crystal & space group & case & method & calculated minimum vertical band gap [eV] \\
\hline
HfZrSiO$_{6}$ & P3m1 & on the lattice of HfZrTiO6 & r2SCAN+rVV10 & 2.888 \\
Zn$_{3}$SeTe$_{2}$ & P3m1 & - & GW (G₀W₀@LDA) & 1.214 \\